First-principles data

Compound, System, Theory, Remark, Result
amorphous InGaZnO4 cooled from the melt at 3 K/ps, "O atom (bonded to 2 In, 1 Ga and 1 Zn; 2.36 Å from the defect) at an O vacancy (charge 0; the missing O was bonded to 1 In, 1 Ga and 2 Zn; nearest metals Ga at 1.5 Å, Zn at 1.5 Å, In at 2.2 Å, Zn at 2.5 Å and Zn at 3.6 Å)", HSE06 on r2SCAN geometries, such values missed their lab check; a learned potential made the glass, quadrupole coupling C_Q of ¹⁷O -1.41 MHz
amorphous In-Zn-O with In:Zn = 1:3, "O atom (bonded to 1 In and 3 Zn at 1.88 to 2.21 Å), defect-free quenched configuration #3", r2SCAN with semicore states, such values missed their lab check; a learned potential made the glass, quadrupole coupling C_Q of ¹⁷O -2.81 MHz
amorphous In-Ga-Zn oxide (In:Ga:Zn = 1:3:2), "O atom (bonded to 1 In, 1 Ga and 2 Zn at 1.96 to 2.28 Å), defect-free, quenched sample 1", r2SCAN meta-GGA, "such values missed their lab check; a learned potential made the glass; the sign means little, as η is near 1", quadrupole coupling C_Q of ¹⁷O 2.15 MHz; field-gradient asymmetry η 0.97
amorphous Ga-Zn oxide (Ga:Zn = 1:2), "O atom (bonded to 1 Ga and 3 Zn; 2.94 Å from the defect) at an O vacancy holding one H (charge +1; as H on metal; the missing O was bonded to 2 Ga and 1 Zn; nearest metals Ga at 1.7 Å, Zn at 2.9 Å, Ga at 3.0 Å, Zn at 3.4 Å and Zn at 3.4 Å)", HSE06 on r2SCAN geometries, such values missed their lab check; a learned potential made the glass, quadrupole coupling C_Q of ¹⁷O 2.93 MHz